Compound; Case; Functional; Remark; Principal ⁷⁵As hyperfine value (smallest in size) [MHz]; Principal ⁷⁵As hyperfine value (middle in size) [MHz]; Principal ⁷⁵As hyperfine value (largest in size) [MHz]
zinc-blende GaAs; complex formed by an As-on-Ga antisite defect and Sn replacing Ga (As_Ga–Sn_Ga), charge 0, spin 1/2, about Cs symmetry, nucleus: As with 2 Ga at 2.45 Å and 1 Sn at 2.57 Å, 3.24 Å from the atom with the most spin; HSE06; "the isotropic part lacks core polarization; in a test radical the isotropic part was over 25% off the all-electron value"; 95.6; 95.9; 105